Calculated properties

According to PET-OMat-S (machine-learned potential), Y replacing Hf (site 1 of 2) in Hf3ZrO8 in Amm2 (1 in 6) has a ΔE_sub of 2.1 eV.

According to r2SCAN, Cs replacing Ba in BaFe2PAs in I4mm (1 in 5) has a density of states N(E) averaged over approximately E_F ± 0.4 eV of 0.708 states/eV per atom.

According to SevenNet-l3i5 (machine-learned potential), Mg2InGa3O8 in R-3m has a compression modulus of 151 GPa.

At the WC level, the (11-20) surface of ferroelectric LiNbO3 (10.4 Å film) (remark: doubtful: it includes the strain energy of another functional's geometry) shows a specific surface energy of 1.1 J m-2.

According to PBE, Zr replacing Hf in B1 HfC (1 in 16) has an a of 4.662 Å, a doped-site bond distance d_avg, averaged over the 6 nearest neighbours of 2.339 Å and a change in average atomic volume of 0.167 %.

According to PBEsol, the (11-20) surface of CaCuP in P6_3/mmc (6.0 Å film) has an electron affinity of 3.7 eV.

According to PBE, the (010) surface of monoclinic ZrO2 in P2_1/c (7.8 Å film) (remark: doubtful: it includes the strain energy of another functional's geometry) has a specific surface energy of 2.2 J m-2. Experimentally, ZrO2 (monoclinic, P21/c) has a mean surface energy of 1.9 J/m² (surface enthalpy, derived from calorimetric data).

At the HSE06@PBE level, the (010) surface of Li2GaAlO4 in C2/m (5.7 Å film) shows a calculated direct gap E_g,dir of 4.760 eV.

At the r2SCAN level, a neutral Co monovacancy in CoCl2 in C2/m (36-atom cell, Co-rich) (remark: doubtful: it includes the strain energy of another functional's geometry) shows an energy of formation of 3.1 eV.

At the PBEsol level, the (110) surface of half-Heusler ScNiSb (10.7 Å film) shows an avg. NN distance r_NN of 2.536 Å, a slab thickness between the outermost nuclei of 8.781 Å and a smallest interatomic separation of 2.411 Å.

According to PBEsol, the (010) surface of SiGe in Ama2 (5.5 Å film, hydrogen-capped) has a slab thickness between the outermost non-H nuclei of 4.140 Å and a minimum interatomic distance excluding H atoms of 2.338 Å.

At the HSE03 level, a sheet of SnPt3S2Se6 (remark: doubtful: it includes the strain energy of another functional's geometry) shows a mixing energy relative to isostructural Pt2SSe3 and Sn2SSe3 sheets of -8.931 meV/atom.

According to LDA, the (11-20) surface of ZrMoCN in P3m1 (4.5 Å film) has an avg. NN distance r_NN of 1.989 Å, a slab thickness between the outermost nuclei of 3.086 Å and a smallest interatomic separation of 1.914 Å.

At the PBEsol+D3(BJ) level, a freestanding sheet of MgZnCl4 in C2/m (2 layers) shows an ionisation energy of 8.1 eV.

At the PBEsol level, Ge replacing Si (next to 4 Hf and 4 Si) in ZrSi2-type HfSi2 (12.5% Ge) shows an a of 3.675 Å, a length of lattice vector b of 14.44 Å, a lattice constant c of 3.657 Å, a doped-site bond distance d_avg, averaged over the 8 nearest neighbours of 2.696 Å and a change in average atomic volume of 1.119 %.

According to r2SCAN, the (0001) surface of V3S4 in P6_3/m (8.0 Å film) has a work function φ of 4.8 eV.

According to TASK, a neutral P interstitial in wurtzite InP in P63mc (36-atom cell) has a total magnetic moment per cell of 1 μB and a maximum site-projected spin moment of 0.160 μB.

According to rigid-ion Morse (force field), Li4SiGeO6 in Cm has a polycrystalline shear modulus in the Voigt-Reuss-Hill approximation of 34.69 GPa, an isotropic Young's modulus in the Voigt–Reuss–Hill (VRH) scheme of 89.55 GPa, a maximum zone-centre phonon frequency ω_max of the modelled cell of 930.2 1/cm, an enthalpy of mixing ΔH_mix from the Cmc21 end members Li2GeO3 and Li2SiO3 of 3.099 meV/atom, an isotropic Poisson ratio (VRH) of 0.291 and a longitudinal acoustic velocity (polycrystalline average) of 6.313 km s⁻¹.

According to r2SCAN, the (100) surface of Sr2ZrSnO6 in P4/mbm (5.8 Å film) has an ionisation energy of 5.7 eV.

According to PBEsol, a neutral Al monovacancy (next to 12 Al) in GaAl6 in C2/m (35-atom cell, Al-rich) has an energy of formation of 0.8 eV.

At the PBE level, Mn2IrAu in P4/mmm (remark: not the ground state) shows a net magnetization of 1.8 μ_B/atom.

According to PET-OMAD-S+D3(BJ) (machine-learned potential), a freestanding sheet of Bi2Sb2S3Te3 in Cm (1 layer) has a cleavage energy of 0.6 J m-2.

According to LDA (VWN), the (110) surface of TaNbTc2 in Fm-3m (6.8 Å film) has a calculated electronic band gap of 0.0 eV.

At the PBE level, a neutral Pt monovacancy in PtHg4 in Im-3m (25-atom cell, Hg-rich) shows an energy of formation of 1.1 eV.